{"formula": "(2×2)-O_hcp/Ru(0001) at θ_O = 0.25", "case": "surface Ru atom (bonded to O and 9 Ru, and to Cl of the adsorbate; 1.1 Å below the adsorbate-free surface's top heavy atom; one of 2 alike) beside intact adsorbed MoCl5, surface coverage 0.99 nm⁻²", "xc": "RPBE ΔSCF on r2SCAN+rVV10 geometries", "remark": "its lab check passed, but had no case like this; at best metastable, as a reacted form is lower", "Ru 3d5/2 binding energy (referenced to the Fermi level, calibrated to one measured line) [eV]": 280.15, "Ru 3d5/2 chemical shift referenced to the substrate's own Ru 3d5/2 line [eV]": 0.15}